Computed values

[r2SCAN] HgCd2S3 (Cmc21), (110) surface: surface energy = 0.31 J/m²
[r2SCAN] Ga2ZnMg (P4/mmm, No. 123), (111) surface plane: surface energy = 0.61 J/m²
[r2SCAN] CuHg2GaS4 (I-42m), (102) surface: surface energy = 0.37 J/m²
[r2SCAN] FeCo3Al2 (P-3m1), (10-12) surface: surface energy = 2.39 J/m²
[r2SCAN] GaLaTe2 (R-3m, No. 166), (0001) surface plane (remark: may be polar): surface energy = 0.54 J/m²
[r2SCAN] CoCe2Si2 (C2/m, No. 12), (001) surface plane: surface energy = 0.99 J/m²
[r²SCAN+rVV10] Zn2Ag4Sc3 (Cccm, No. 66), (101) surface plane: surface energy = 1.37 J/m²
[r²SCAN+rVV10] BiSbSe3 (Pnma), (201) surface: surface energy = 0.30 J/m²